## 2H-carborundum (space group P63mc)
G₀W₀@r2SCAN, with spin-orbit coupling where it matters, at 300 K results
DOS mass of holes m_dh from G0W0 quasiparticle bands: 1.69 m_0

## lithium vanadium disulfide (LiVS2) (space group P63/mmc), temperature: 300
Boltzmann equation in the hybrid HSE06 results
remark: without scattering by spins
HSE06-BTE ⟨κ_l⟩ at 300 K: 9.01 W m⁻¹ K⁻¹
lattice contribution to the thermal conductivity at 300 K, minimized over direction (Boltzmann equation, HSE06 hybrid functional): 2.56 W m⁻¹ K⁻¹
HSE06 Boltzmann-transport lattice thermal conductivity anisotropy (highest/lowest direction) at 300 K: 4.78

## B15H2La2Sr (space group I4/mmm), wavelength: 633, thickness: 10
PBEsol, for the best-conducting or the mean polarisation results
energy of the first plasmon for the polarisation of highest conductivity or averaged over polarisations: 1.51 eV

## Ir2Ni2Rh (space group C2/m), wavelength: 633, thickness: 10
r2SCAN+rVV10 results
minimum plasma energy over polarizations: 3.36 eV
ratio of the second-largest to the largest principal plasma energy: 0.65
R(633 nm): 76 %
plasmonic quality factor −ε_1/ε_2 at 633 nm: 0.71
CIELAB lightness: 89
a* (redness/greenness): 0.00

## Mg3ZnO4 (space group Pm-3m), temperature: 300
r2SCAN meta-GGA results
r2SCAN-BTE phonon thermal conductivity at 300 K, maximised over all directions: 22.88 W m⁻¹ K⁻¹
average LTC at 300 K excluding isotope scattering, from r2SCAN Boltzmann transport calculations: 23.75 W m⁻¹ K⁻¹
Γ_4ph/Γ_total of heat-carrying phonons at 300 K (r2SCAN, BTE): 9.5 %
phonon mean free path at 50% cumulative lattice thermal conductivity at 300 K (BTE, r2SCAN): 144.7 nm
BTE-calculated LTC along the a axis at 300 K using r2SCAN: 22.88 W m⁻¹ K⁻¹
b-axis κ_l at T = 300 K obtained by solving the BTE with the r²SCAN functional: 22.88 W m⁻¹ K⁻¹

## B2N2ScTi2 (space group P-6m2)
r2SCAN meta-GGA results
compression modulus: 253 GPa

## B6LaLuW(311) surface (space group Pbam)
r2SCAN meta-GGA results
surface energy γ: 2.22 J/m2

## AlF6NOZn (space group Imma)
r2SCAN+rVV10 results
crystal density: 3.23 g cm⁻³
formation energy with respect to competing phases: 44 meV/atom
cohesion energy: 4.30 eV per atom